According to r2SCAN+rVV10, GaGe₂SbTe₆ (P1, No. 1) has a V/N of 33.5 A^3/atom.

At the r2SCAN+rVV10 level, Re₂GaSe₅ (P1̄, No. 2) shows a V/N of 22.3 A^3/atom.

According to r2SCAN meta-GGA, Os₄ThSrSi₄ (P4/mmm, No. 123) has a V/N of 18.1 A^3/atom.

According to r2SCAN+rVV10, B₅C₂ (C2, No. 5) has a V/N of 6.8 A^3/atom.

According to r2SCAN+rVV10, Cs2TeSe2 (Cmc21) has a V/N of 38.5 A^3/atom.

At the r2SCAN+U level, W₂SnO₈ (C2/c, No. 15) shows a V/N of 12.6 A^3/atom.

At the r2SCAN meta-GGA level, Ga₂Mn₆BaK₃As₈ (P3̄m1, No. 164) shows a V/N of 24.3 A^3/atom.

At the r2SCAN meta-GGA level, Ti₂Zr (Cmcm, No. 63) shows a V/N of 19.5 A^3/atom.